Computed values

When an O atom (bonded to 3 In; to 3 In and 1 Zn without the defect; 3.31 Å from the defect) at an O vacancy holding one H (charge -1; as H on metal; the missing O was bonded to 1 In and 2 Zn; nearest metals Zn at 1.9 Å, Zn at 2.2 Å, In at 2.4 Å, In at 2.8 Å and Zn at 3.1 Å) in amorphous indium gallium zinc oxide with an atomic ratio of In:Ga:Zn = 2:1:3 is calculated with r2SCAN (remark: not checked against measurements; a learned potential made the glass; it may ionize in a larger cell; metals trap two of the electrons, and in HSE06 such forms are almost never as stable as charge +1; without the cell's charged background, about 0.2 eV higher per unit of positive charge; with the core hole its sign may differ), the initial-state O 1s binding-energy shift (relative to its element's mean in the defect-free film) is -0.35 eV and the initial-state O 1s binding-energy shift (relative to the same atom without the defect) is 0.23 eV.
We ran transition-state theory on rev-vdW-DF2//r2SCAN+rVV10 on the reaction SiH2Cl2(g) → SiHCl2* + H* (dissociative adsorption) at two neighbouring atoms of a step's edge (bare Si and bare Si) on stepped Si(001)-(2×1) with nonrebonded SB steps, H-terminated except at the reaction site (cell cross-section 4.73 nm² parallel to the surface) (remark: r2SCAN+rVV10 missed its lab check on barriers; a spin crossing wasn't calculated) and found that its log10 of the rate constant of crossing the barrier in s⁻¹ (from the adsorbed state, 800 °C) is 11.7 and its log10 of the rate constant of crossing the barrier in s⁻¹ (from the adsorbed state, 1000 °C) is 11.7.